{"compound": "nickel monosilicide (NiSi)", "space_group": "Pnma, orthorhombic", "system": "iridium diffusing interstitially, lattice parameters b < a < c", "method": "optB86b-vdW on r2SCAN geometries", "remark": "not checked against measurements", "diffusion barrier along [010] [eV]": 3.04, "upper bound on E_m for in-plane migration in (001) [eV]": 3.36, "upper bound on the 3D migration barrier [eV]": 3.38, "dissolution energy of Ir at the rate-limiting saddle point (reference: bulk iridium) [eV]": 3.35, "relative energy of the true interstitial configuration, referenced to the most stable configuration with the atom on a host site [eV]": 1.96, "activation energy for migration as a true interstitial, with no stop on a host atom's site [eV]": 1.58}
{"compound": "titanium silicocarbide (Ti3SiC2)", "space_group": "P63/mmc, hexagonal", "system": "vacancy-mediated migration of rhenium, on the Si sublattice, in a pair with one Si vacancy", "method": "optB86b-vdW on r2SCAN geometries", "remark": "not checked against measurements; activation energies built on it missed their lab check", "E_m in the (001) plane [eV]": 0.85, "energy of the highest solute–vacancy exchange transition state above the lowest-energy solute–vacancy pair [eV]": 0.85}
{"compound": "diffusion of the pair of substitutional S and a vacancy on Al sites along the coincidence interface of Al3Sc(111) with two sheets of graphene", "system": "cell matching 3:16, misorientation 30°, strain on graphene 1.8%/1.8%", "method": "r2SCAN+rVV10", "remark": "the same calculation in r2SCAN missed its lab check; an idealized interface", "migration energy barrier in the [10-1] direction [eV]": 1.56, "migration energy barrier in the [-12-1] direction [eV]": 1.56, "lowest-direction migration energy relative to bulk [eV]": 0.15, "migration barrier in the easiest direction minus the bulk's, plus the segregation energy [eV]": -2.05}
{"compound": "cubic gallium(III) arsenide", "system": "iron–vacancy pair moving on the gallium sublattice, path: the lowest for long-range travel, charge -3", "method": "r²SCAN", "activation energy for migration [eV]": 1.91}
{"compound": "TiRu", "space_group": "Pm-3m, cubic", "system": "vacancy-mediated migration of magnesium, on the Ti sublattice, in a pair with one Ti vacancy", "method": "PBEsol on r2SCAN geometries", "remark": "not checked against measurements; an upper bound; activation energies built on it missed their lab check", "activation energy for migration in three dimensions [eV]": 2.64, "energy of the highest solute–vacancy exchange transition state above the lowest-energy solute–vacancy pair [eV]": 2.13}
{"compound": "niobium diboride (NbB2)", "space_group": "P6/mmm, hexagonal", "system": "vacancy-mediated migration of tin, on the Nb sublattice, in a pair with one Nb vacancy", "method": "r²SCAN", "remark": "not checked against measurements; the ideal crystal is unstable in this method; activation energies built on it missed their lab check", "E_m in the (001) plane [eV]": 4.85, "upper bound on the 3D migration barrier [eV]": 8.10, "energy of the highest solute–vacancy exchange transition state above the lowest-energy solute–vacancy pair [eV]": 0.83}
{"compound": "titanium disilicide (TiSi2)", "space_group": "Fddd, orthorhombic", "system": "antimony diffusing interstitially, c > b > a", "method": "optB86b-vdW on r2SCAN geometries", "remark": "not checked against measurements", "activation energy for migration in three dimensions [eV]": 2.04, "dissolution energy of Sb at the rate-limiting saddle point (reference: bulk antimony) [eV]": 5.25}
{"compound": "sinoite (disilicon dinitride oxide)", "system": "chromium diffusing interstitially, path: the lowest for long-range travel along one line, charge +2", "method": "HSE06", "remark": "not checked against measurements", "activation energy for migration [eV]": 0.27}
{"compound": "tantalum hemicarbide (Ta2C)", "space_group": "P-3m1, trigonal", "system": "vacancy-mediated migration of gold, on the Ta sublattice, in a pair with one Ta vacancy", "method": "r²SCAN", "remark": "not checked against measurements; activation energies built on it missed their lab check", "E_m in the (001) plane [eV]": 3.43, "upper bound on the 3D migration barrier [eV]": 4.99, "energy of the highest solute–vacancy exchange transition state above the lowest-energy solute–vacancy pair [eV]": 2.15}
{"compound": "divanadium nitride (V2N)", "space_group": "P-31m, trigonal", "system": "vacancy-mediated migration of zinc, on the V sublattice, in a pair with one V vacancy", "method": "optB86b-vdW on r2SCAN geometries", "remark": "not checked against measurements; a structure wasn't relaxed in its final electronic state; activation energies built on it missed their lab check", "E_m in the (001) plane [eV]": 2.64, "upper bound on the 3D migration barrier [eV]": 2.79, "energy of the highest solute–vacancy exchange transition state above the lowest-energy solute–vacancy pair [eV]": 0.53}
{"compound": "nickel disilicide (NiSi2)", "space_group": "Fm-3m, cubic", "system": "silicon diffusion via vacancies, native-atom diffusion, not impurity diffusion", "method": "r²SCAN", "remark": "not checked against measurements; an upper bound; activation energies built on it missed their lab check", "activation energy for migration in three dimensions [eV]": 1.38}
{"compound": "iridium monosilicide (IrSi)", "space_group": "Pnma, orthorhombic", "system": "vacancy-mediated migration of rhodium, initial Rh substitution on the Si sublattice with an Si vacancy, most stable pair places Rh on an Ir site, setting b < a < c", "method": "RPBE on r2SCAN geometries", "remark": "not checked against measurements; an upper bound; activation energies built on it missed their lab check", "diffusion barrier along [010] [eV]": 0.77, "upper bound on the 3D migration barrier [eV]": 1.86, "energy of the highest solute–vacancy exchange transition state above the lowest-energy solute–vacancy pair [eV]": 0.23}